Simulation summary

compound; symmetry; case; method; remark; result
MnCo7; Fm-3m; -; DFT (r2SCAN); -; "largest atomic magnetic moment 3.31 Bohr magnetons; saturation magnetization 2.07 T; absolute spin polarisation at the Fermi level 57 %; ferromagnetic stabilization energy relative to the lowest competing magnetic order 123 meV per magnetic atom"
Heusler GdAg2In; -; -; DFT (r2SCAN); -; "rigidity modulus 26 GPa; E 71 GPa"
La1 Li2 O7 Ta2; I4/mmm; -; DFT (r2SCAN); -; calculated bandgap energy 0.0 eV
beryllium carbide; Fm-3m; -; diffusion Monte Carlo on cohesion (with LDA's fixed nodes, against r2SCAN); -; change in cohesive energy on going from DFT to diffusion QMC -0.30 eV/atom
Ag1 Bi3 Hf5; P6_3/mcm; -; DFT (r2SCAN); -; net spin moment 0.0 μ_B/atom
Ca1 Sb2 Te4; R-3m; -; HSEsol; the crystal is unstable; energy liberated on incorporation of O2 5.57 eV per molecule
Sr3Rh2O7; I4/mmm; -; DFT (r2SCAN); -; ΔE_f -2.0 eV/atom
Er1 Mg3 Ni8 (10-14) surface; R3m; spin-paired calculation; DFT (r2SCAN); -; surface energy 1.9 J m⁻²
YCrWO6; Pna21; -; DFT (r2SCAN); -; "rigidity modulus 99 GPa; E 251 GPa"
Au1 Mn3 N1 (210) surface; Pm-3m; -; DFT (r2SCAN); -; E_vac − E_F 3.9 eV
Y4GeS3; R-3m; (01-15) surface; DFT-PBEsol; -; E_vac − E_F 3.4 eV
ordered Sr0.25Ca0.75O; Cmmm; -; r2SCANh; -; calculated bandgap energy 4.8 eV
Al2 Ru3 Si1; Cmmm; -; DFT (r2SCAN); -; "calculated density 8.28 g cm⁻³; energy relative to the most stable decomposition products -4 meV per atom; atomisation energy per atom 5.88 eV/atom; D(E_F) 0.58 per eV per atom"
Al5 Co1 Mn1; Cmcm; -; DFT-PBEsol; -; calculated bandgap energy 0.0 eV
MnV2TeO7; P-1; -; r2SCAN+U; -; "rigidity modulus 35 GPa; E 90 GPa"
N6 Y1 Zr5; P-3m1; -; DFT (r2SCAN); -; net spin moment 0.0 μ_B/atom